According to PET-OMAD-S (machine-learned potential), AlRbPH (P63mc, hexagonal) has an elastic constant C44 of 24.54 GPa, a Poisson's ratio (Hill average) of 0.245, a longitudinal speed of sound in a polycrystal of 5.040 km/s, a transverse speed of sound in a polycrystal of 2.927 km/s and an elastic Debye temperature of 349.1 K.
At the PET-OMat-S (machine-learned potential) level, CoAgB (P4/nmm, tetragonal) shows an elastic constant C44 of 42.92 GPa, a Poisson's ratio (Hill average) of 0.309, a longitudinal speed of sound in a polycrystal of 5.132 km/s, a transverse speed of sound in a polycrystal of 2.696 km/s and an elastic Debye temperature of 397.8 K.
At the PET-OMat-S (machine-learned potential) level, GaZrSc (I4mm, tetragonal) shows an elastic constant C44 of 72.60 GPa, a Poisson's ratio (Hill average) of 0.316, a longitudinal speed of sound in a polycrystal of 4.735 km/s, a transverse speed of sound in a polycrystal of 2.458 km/s and an elastic Debye temperature of 298.1 K.
According to DFT-PBEsol, SnGe3Si6 (R3m) has an elastic constant C44 of 44.52 GPa, a Poisson's ratio (Hill average) of 0.246, a Vickers hardness (empirical estimate) of 7.086 GPa, a longitudinal speed of sound in a polycrystal of 6.060 km/s, a transverse speed of sound in a polycrystal of 3.517 km/s and an elastic Debye temperature of 414.0 K.